First-principles data

Calculations on IrCoPtAl (P4mm, tetragonal) with GGA-PBEsol yield a polycrystalline longitudinal sound velocity of 5.104 km/s, a transverse sound velocity v_t of the polycrystalline aggregate of 2.687 km/s and a Debye temperature from elastic constants of 377.3 K.
Calculations on Zr3Ti3CoSeS (P-6, hexagonal) with GGA-PBEsol yield a polycrystalline longitudinal sound velocity of 6.220 km/s, a transverse sound velocity v_t of the polycrystalline aggregate of 3.493 km/s and a Debye temperature from elastic constants of 457.0 K.
Calculations on ordered BeZn0.5Hg0.5S2 (Pm, monoclinic) with GGA-PBEsol yield a polycrystalline longitudinal sound velocity of 5.221 km/s, a transverse sound velocity v_t of the polycrystalline aggregate of 2.838 km/s and a Debye temperature from elastic constants of 361.7 K.
With GGA-PBEsol, we obtain for Ba3Zn2NiO6 (C2, monoclinic) a polycrystalline longitudinal sound velocity of 4.746 km/s, a transverse sound velocity v_t of the polycrystalline aggregate of 2.276 km/s and a Debye temperature from elastic constants of 300.4 K.